DFT results

(100) silicon with a 2×1 dimer reconstruction and every dimer atom singly H-terminated, etch step (*Si)2(*SiH)SiF + HF(g) + H2O(g) → (*Si)(*SiH)SiF2 + *SiH + H2O(g) (HF breaking the Si-Si back bond, with H2O as the proton's relay; biaxially strained by -2%), periodic slab with a lateral area of 1.14 nm²
functional: HSE06-D3(BJ)//r2SCAN+rVV10 with a ωB97M-V cluster correction
remark: r2SCAN+rVV10 missed its lab check on barriers; a higher saddle may lie on the way; the saddle covers only a later part of the step
activation energy from the adsorbed state: 1.47 eV
TS energy relative to isolated reactants: 0.68 eV

amorphous Si3N4 with 4.3×10¹⁴ cm⁻² NH2 and 4.3×10¹⁴ cm⁻² NH, HfCl4 adsorbed on a full inhibitor layer of 1,2-ethanedithiol (bound by ethanedithiol + NH2* → C2H5S2* + NH3; 3.4 per nm²), less one molecule per cell,, lateral cell area: 1.16 nm²
functional: transition-state theory on optB88-vdW//r2SCAN+rVV10
remark: not checked against measurements; one patch of a glass that a learned potential made; the reference layer relaxed to a lower form; the slab has a lower form; with estimated vibrations
Arrhenius parameter Ea of molecular desorption at 250 °C: 1.18 eV
log10 of the first-order rate constant for molecular desorption in s⁻¹ at 150 °C: 3.4
log10 of the first-order rate constant for molecular desorption in s⁻¹ at 250 °C: 6.1
log10 of the first-order rate constant for molecular desorption in s⁻¹ at 350 °C: 7.9

the reaction CH2NH* → CH2* + NH* on Ru(10-15)
functional: optB88-vdW//rev-vdW-DF2
remark: the same calculation in rev-vdW-DF2 missed its lab check
Ea from the adsorbed reactant: 1.26 eV
saddle-point energy with respect to the gaseous reactant: -1.03 eV

RuAl(110) (clean surface), N atom (bonded to 2 C and Si, and to Ru of the surface; one of 2 alike) of intact adsorbed SiH(NMe2)3, surface coverage 1.00 nm⁻²
functional: PBEsol ΔSCF on r2SCAN+rVV10 geometries
remark: its lab check passed, but had no case like this; at best metastable, as a reacted form is lower; the hole is probably overscreened in this small cell
N 1s XPS peak position on a Fermi-referenced binding-energy scale calibrated with one measured line: 399.82 eV

4H-SiC [P6_3mc, hexagonal], Pt incorporated on the Si sublattice, h configuration on the Si sublattice, M(q = 0) = 2 μ_B, M(q = -1) = 3 μ_B
functional: HISS
remark: the spin is unsure; from an extrapolated curve; such barriers missed their lab check, and real ones can be far lower
classical h⁺ capture barrier (CCD curve crossing, q_initial = -1): 2.38 eV

P21/c monoclinic HfO2 doped with Zr on 50% of cation sites, dopants filling adjacent cation planes in turn, planes normal to b of the polar phase, no external stress, supercell composition Hf16Zr16O64
functional: r2SCAN+rVV10
average Bader charge per Zr atom: 2.68 e
average Bader charge per Hf atom: 2.72 e
average Bader charge per O atom: -1.35 e

α-quartz SiO2 [P3221], Al on Si's site next to N on O's site, charge 0, spin 1, about C1 symmetry, nucleus: O with 2 Si at 1.59 to 1.63 Å, 2.72 Å from the atom with the most spin
functional: HSE06
Np↑ − Np↓ in the atom's PAW sphere: 0.011 electrons

a free-standing (011) film of 8 cation layers cut from monoclinic (P21/c) Hf0.5Zr0.5O2, Hf and Zr in alternate planes, at +3% biaxial strain, bare
functional: r2SCAN+rVV10
remark: not checked against measurements
average Bader charge per cation in cation layer 7 from the higher-E_vac surface: 2.66 e
average Bader charge per cation in cation layer 8 from the higher-E_vac surface: 2.59 e

gaseous HtBu-amd⁺, doublet, cation of: N,N'-di-tert-butylacetamidine
functional: ωB97X-D3(BJ)
Hirshfeld q_min(CH3): 0.07 e
highest net charge on an individual CH3 group from Hirshfeld population analysis: 0.18 e
minimum q_Hirshfeld over C atoms not bonded to H: 0.05 e
maximum Hirshfeld charge on a single C atom with no attached H: 0.18 e
Hirshfeld atomic charge of the N with no bonds to H: -0.03 e
Hirshfeld fragment charge q(NH): 0.12 e

the reaction Ir(CF3C(O)CC(CF3)O)* → Ir* + CF3C(O)CC(CF3)O* on Ir(111)
functional: rev-vdW-DF2
dTS(Ir-O), breaking bond: 2.61 Å
absolute value of the transition-state imaginary frequency, frozen slab: 145 cm^-1
net Bader charge on the adsorbate in the activated complex: -0.73 e
ΔE_ZPE‡ for the forward reaction: -0.01 eV

an isolated pair of neutral Sn and Os atoms, lowest electronic state found, spin-unrestricted
functional: scalar-relativistic Hartree-Fock
remark: unlike r2SCAN's
net unpaired electron count at an internuclear distance of 1.5 Å: 2

CHNH* dissociation into CH* and NH* on the Hf/N-terminated HfN(100) surface
functional: optB88-vdW//rev-vdW-DF2
remark: not checked against measurements; the program warned about an electronic state
reaction energy for separately adsorbed reactants and products: 1.00 eV

freestanding ZrO2 membrane with (011) faces and 8 cation layers, derived from the polar oIII polymorph (Pca2_1), polar axis along c, 2 H2O adsorbed on each surface and 1 H⁺ transferred from the positive to the negative surface per 38 Å² cell
functional: r2SCAN+rVV10
remark: not checked against measurements
average metal–oxygen bond distance for O bonded to 3 cations at the negatively poled surface: 2.10 Å
mean QTAIM charge of O coordinated by 3 cations at the negative-polarization surface: -1.30 e
mean M–(μ_1-OH) distance on the P− side: 2.08 Å
⟨q_Bader⟩ for OH coordinated by 1 cation on the negative polar face: -0.69 e
average cation–OH bond length for 2-fold coordinated OH on the negative polar surface: 2.26 Å
mean Bader charge on OH bonded to 2 cations at the negative polar face: -0.73 e

2H-WSe2 [P6_3/mmc, hexagonal], Hf incorporated on the W sublattice
functional: r2SCAN+rVV10 with HSE06 band edges
ZPL energy for hole capture by the -2 charge state: 0.78 eV
dFC (hole capture, initial charge state -2): 0.01 eV
emission FWHM at 300 K for hole capture in charge state -2: 0.06 eV

freestanding 10-cation-layer (010) slab cleaved from bulk C2/m β-Ga2O3, indices w.r.t. 12.2×3.0×5.8 Å cell, O swapped for 2 F on both sides, 2× per side per 69 Å²
functional: r2SCAN+rVV10
remark: not checked against measurements
effective coordination number (ECoN) of cation layer 1 from the higher-vacuum-level surface: 4.0
effective coordination number (ECoN) of cation layer 2 from the higher-vacuum-level surface: 4.9
effective coordination number (ECoN) of cation layer 3 from the higher-vacuum-level surface: 4.8
effective coordination number (ECoN) of cation layer 4 from the higher-vacuum-level surface: 4.9
effective coordination number (ECoN) of cation layer 5 from the higher-vacuum-level surface: 4.9
effective coordination number (ECoN) of cation layer 6 from the higher-vacuum-level surface: 4.9

gas-phase addition reaction of MoOCl4 with NH3 giving Mo(NH2)(OH)Cl4
functional: ωB97M-V//ωB97X-D3(BJ)
Eckart tunneling coefficient of the highest-lying transition state at 100 °C: 2
Eckart tunneling coefficient of the highest-lying transition state at 200 °C: 1.5
Eckart tunneling coefficient of the highest-lying transition state at 300 °C: 1.3
Eckart tunneling coefficient of the highest-lying transition state at 400 °C: 1.2